| Crystal | Symmetry | System | Method | Result |
|---|---|---|---|---|
| tetragonal Sc2Sb | P4/nmm, no. 129 | - | DFT (PBE) | maximum local magnetic moment 0.24 Bohr magnetons; saturation magnetisation μ_0M_s 0.05 T; absolute value of the spin polarization at E_F 14 %; energy change from FM to the most stable non-FM ordering 1 meV per magnetic atom |
| hexagonal CuTiN2 | P63/mmc, no. 194 | - | DFT (r2SCAN) | E_form -0.54 eV per atom |
| monoclinic K3MoO4(OH) | Cc, no. 9 | - | hybrid DFT (HSE06) | computed smallest direct gap 4.92 eV |
| hexagonal CsNb3Bi2Sb3 (0001) | P63/mmc, no. 194 | different surface termination | r²SCAN+rVV10 | surface formation energy 0.33 J m-2 |